DFT results

wurtzite cadmium(II) telluride(10$\bar{1}$0) in P6$_3$mc (slab thickness = 4.0 Å) was studied in DFT (PBEsol), where its mean distance to the nearest neighbour equals 2.755 Å, its distance between the film's outermost nuclei equals 2.091 Å and its shortest distance between two atoms equals 2.755 Å. Li$_3$Ga$_2$AlO$_6$(0 1 0) in C2/m (slab thickness = 13.0 Å) was studied in DFT (PBEsol), where its mean distance to the nearest neighbour equals 1.949 Å, its distance between the film's outermost nuclei equals 11.44 Å and its shortest distance between two atoms equals 1.835 Å. Within PBE+D3(BJ), a 2D sheet of In$_3$Ga$_3$S$_2$Se$_4$ in Cm (2-layer slab) is found to have a mean distance to the nearest neighbour of 2.486 Å, a height between the outermost atoms of 13.27 Å and a mean spacing of the layers of 8.095 Å. Pd$_7$Ga$_3$(0 1 0) in C2/m (slab thickness = 6.2 Å) was studied in DFT (PBE), where its mean distance to the nearest neighbour equals 2.539 Å, its distance between the film's outermost nuclei equals 4.140 Å and its shortest distance between two atoms equals 2.486 Å.